PBE0@PBE gives a sheet of Mo3Te4Se2 a calculated band gap of 2.3 eV.
HSE06@PBE predicts that a (010) film of CdHgZnTe3 (about 9 Å thick ({100} on the underlying tetragonal axes)) has a calculated band gap of 1.7 eV.